Simulation summary

LiRhPtBi (space group F-43m) | DFT (PBEsol) | volume: 16.3 Å³/atom
CdZn₂O₃ (space group P3m1), (0001) in-plane biaxial strain of +1% | MACE-MPA-0 (machine-learned potential) | volume: 14.0 Å³/atom
CuAu-type In₀.₅Ga₀.₅As, pressurized to 3 GPa | revTPSS | volume: 24.5 Å³/atom
MgSn₃O₄ (space group P4mm) | rev-vdW-DF2 | volume: 17.9 Å³/atom